Computed values

## clean NiSi(010) slab (Miller indices referred to the Pnma cell with b shortest), surface Ni atom (bonded to H and 4 Si; 0.1 Å above the adsorbate-free surface's top heavy atom; one of 2 alike) beside reacted SiH(NMe2)3 (split into C6H18N3Si (on Si) and H (on Ni)), adsorbed at an areal density of 0.89/nm²
RPBE ΔSCF on r²SCAN+rVV10 geometries results
remark: its lab check passed, but had no case like this; the thin slab distorts; the surface is metastable, as it has a lower form; other products may be lower
nickel 2p3/2 core-electron binding energy shift (ΔCEBE) from the same level in the substrate: -0.62 eV